Calculated properties

Q: What does r2SCAN+rVV10 give for Cd2SnSe2Te in Imm2, no. 44?
A: The density of states within about 0.2 eV of the Fermi level is 0.181 states/eV per atom.

Q: What does GGA-PBEsol give for Mn in Im-3m, no. 229?
A: The density of states within about 0.2 eV of the Fermi level is 2.018 states/eV per atom, the mean Fermi velocity is 2.897 10⁵ m/s, the spin polarisation near the Fermi level is 36.25 %, the shear modulus (Hill average) is 53.11 GPa, the Young's modulus (Hill average) is 149.0 GPa and the elastic constant C11 is 263.3 GPa.
Experimentally, Mn (I-43m) has a shear modulus of 76.4 GPa and a Young's modulus of 197.7 GPa (polycrystal, 298 K).

Q: What does GGA-PBEsol give for ZrPdGe2 in Pmc21?
A: The density of states within about 0.2 eV of the Fermi level is 0.514 states/eV per atom.

Q: What does GGA-PBEsol give for Fe3CoNi in R3m, no. 160 (remark: doubtful)?
A: The density of states within about 0.2 eV of the Fermi level is 1.441 states/eV per atom and the spin polarisation near the Fermi level is 2.79 %.

Q: What does rSCAN give for Mo2Ru2CN3 in P3m1?
A: The density of states within about 0.2 eV of the Fermi level is 0.799 states/eV per atom.

Task: estimate the PBE+D3(BJ) result for InGa2PBi2 in P3m1.
Answer: density of states within about 0.2 eV of the Fermi level 0.168 states/eV per atom

Task: estimate the LDA result for CoI2 in P4/mmm, no. 123 (remark: not the ground state).
Answer: density of states within about 0.2 eV of the Fermi level 1.896 states/eV per atom, mean Fermi velocity 2.307 10⁵ m/s, spin polarisation near the Fermi level -80.21 % and largest spin moment on one atom 1.740 μB

Task: estimate the AM05 result for TiTa2 in Fd-3m, no. 227.
Answer: density of states within about 0.2 eV of the Fermi level 2.209 states/eV per atom, spin polarisation near the Fermi level -11.42 % and largest spin moment on one atom 0.263 μB

Q: What does GGA-PBEsol give for CoAl in P-3m1, no. 164?
A: The density of states within about 0.2 eV of the Fermi level is 0.838 states/eV per atom, the spin polarisation near the Fermi level is -47.49 % and the largest spin moment on one atom is 1.818 μB.

Task: estimate the r²SCAN result for TiSi in Cmmm, no. 65.
Answer: density of states within about 0.2 eV of the Fermi level 0.540 states/eV per atom and mean Fermi velocity 4.818 10⁵ m/s

Task: estimate the revTPSS result for L10 PtPd in P4/mmm (-1.5% biaxial strain in the (001) plane).
Answer: density of states within about 0.2 eV of the Fermi level 1.758 states/eV per atom, energy relative to the unstrained cell 5.178 meV/atom and mean in-plane stress, positive in tension -3.792 GPa

Task: estimate the vdW-DF-cx result for SnHgS2 in P4mm, no. 99 (remark: doubtful).
Answer: density of states within about 0.2 eV of the Fermi level 0.200 states/eV per atom